Simulation summary

Compound & Space group & Case & Theory & Remark & Result \\
\hline
VTiCN & R3m & +1.2% uniaxial strain along [0001] & r2SCAN & - & V/N 9 Å3/atom \\
Sr$_{2}$BiTaO$_{6}$ & P4/mmm, No. 123 & - & r2SCAN & - & density of electronic states g(E) within roughly 0.2 eV on either side of the Fermi level 0.087 states/eV per atom \\
InAlO$_{3}$ & R3c, No. 161 & - & PBEsol & - & CBM effective mass 0.29 m_e \\
Mo4SSe5Te2 & P3m1 & +1.6% biaxial strain in the (0001) plane & GLLB-SC & - & calculated band gap 0.4 eV \\
TaTi2VO8 & Pmmm & - & PBEsol & - & heat of formation -2.9 eV atom⁻¹ \\
BaSrZr$_{2}$O$_{6}$ & Amm2, No. 38 & - & LDA & - & lattice parameter a 8.254 Å; b 5.840 Å; unit cell dimension c 5.860 Å; crystal density 5.919 g/cm³; average nearest-neighbor distance 2.191 Å \\
Pb$_{2}$TeO$_{5}$ & C2/m, No. 12 & - & SevenNet-l3i5 (machine-learned potential) & without LO-TO splitting & ω$_{max}$(Γ) 723 cm⁻¹ \\
Ga3P2Bi & I-4m2 & - & PBE & - & C$_{44}$ 33.52 GPa; Voigt-Reuss-Hill Poisson ratio ν$_{VRH}$ 0.268; longitudinal sound speed in the polycrystalline material 4.275 km s⁻¹; transverse wave speed c$_{T}$ in a polycrystalline solid 2.407 km s⁻¹; elastic Debye temperature θ$_{D}$ 274.3 K \\